1. surface-bound CH<sub>3</sub>NH<sub>2</sub> on silicon-terminated tetragonal MoSi<sub>2</sub>(112): RPBE//rev-vdW-DF2 (remark: the same calculation in rev-vdW-DF2 missed its lab check) adsorption energy (negative if bound) -0.73 eV, formation energy (against CH4(g), NH3(g) and H2(g)) 0.43 eV
2. CH<sub>3</sub>C(CH<sub>2</sub>)CH<sub>3</sub>(a) → CH<sub>3</sub>C(CH)CH<sub>3</sub>(a) + H(a) on the Si-terminated (10-12) face of TaSi<sub>2</sub>: harmonic transition-state theory on rev-vdW-DF2 (remark: this method missed its lab check on barriers) log10 of the forward rate constant in s⁻¹ (200 °C) 6.6, log10 of the forward rate constant in s⁻¹ (300 °C) 7.8, log10 of the forward rate constant in s⁻¹ (400 °C) 8.6, log10 of the backward rate constant in s⁻¹ (300 °C, per site at unit coverages) 4.9, log10 of the reaction probability per collision from the gas (300 °C) -2.5